DFT results

Pt₂YSrAs₂ [P6₃/mmc, #194] was studied in r²SCAN, where its resistivity times mean free path along worst axis equals 70.6 ×10⁻¹⁶ Ω m².
Within r²SCAN, PdSr₈Ge₂ [C2/m, #12] is found to have a resistivity times mean free path along worst axis of 84.3 ×10⁻¹⁶ Ω m².
Y8CP3Se4 [R-3m] was studied in r²SCAN, where its resistivity times mean free path along worst axis equals 29.9 ×10⁻¹⁶ Ω m².
RuMnTaZr [P4mm, #99] was studied in r²SCAN, where its resistivity times mean free path along worst axis equals 26.6 ×10⁻¹⁶ Ω m².